Computed values

Crystal & Space group & System & Method & Remark & Result \\
\hline
ordered Ga0.8Al0.2As & I-4 & -1.6% biaxial strain in the (001) plane & DFT-PBEsol & - & hole conductivity effective mass (directional harmonic mean) 0.110 m₀; E(ε) − E(0) 4.281 meV/atom; half-trace of the in-plane stress tensor (compression negative) -1.888 GPa \\
vacancy-ordered double perovskite Cs2SnCl6 & Fm-3m & - & DFT (r2SCAN) & doubtful & hole conductivity effective mass (directional harmonic mean) 1.881 m₀ \\
GaCuBr4 & C2/m & - & PBE+D3(BJ) & doubtful & hole conductivity effective mass (directional harmonic mean) 1.531 m₀ \\
SnHfSi2O8 & Imm2 & at 5 GPa & DFT (r2SCAN) & - & hole conductivity effective mass (directional harmonic mean) 1.554 m₀ \\